Y2O3 in #11 by LDA (remark: doubtful: it includes the strain energy of another functional's geometry) => energy relative to the Ia-3 structure 64.54 meV/atom
Rh2O3(II)-type In2O3 by GGA-PBEsol (remark: doubtful: it includes the strain energy of another functional's geometry) => energy relative to the Ia-3 structure 39.37 meV/atom